First-principles data

CoK6F8 (#166) | r2SCAN+U shifted to the HSE06 gap | onset of direct absorption at 10 per μm 7.36 eV | direct absorption at 589 nm 0.00 per μm | efficiency of an ideal solar cell 0.5 μm thick by direct absorption 0.0 %